compound, symmetry, theory, E_f [eV atom⁻¹], experimental value
orthorhombic InS, -, PET-MAD-S 1.6+D3(BJ) (machine-learned potential), -0.8, formation enthalpy = -33 kcal/mol (298 K)
tetragonal SrAg2GeSi, I4mm, r2SCAN+rVV10, -0.3, -
Pd2Ag7, P-31m, r2SCAN, -0.1, -
tetragonal TiNb2As, I-4, SevenNet-l3i5 (machine-learned potential), -0.5, -
PbCd3S4, Cm, PBEsol, -0.5, -
SrCaAuAg, F-43m, r2SCAN, -0.5, -
triclinic Zr8Zn3CdO2, P1, PBEsol, -0.9, -
SrZn3, C2/m, r2SCAN+rVV10, -0.2, -
monoclinic Ba4Pd5Rh3Cd4, Cm, PET-OMat-S (machine-learned potential), -0.3, -
trigonal RhNi3Se8, P-3m1, r2SCAN+D3(BJ), -0.4, -
monoclinic Ni4ZnAl, C2/m, PBEsol, -0.3, -
cubic MgGa3, Pm-3m, PBEsol, -0.1, -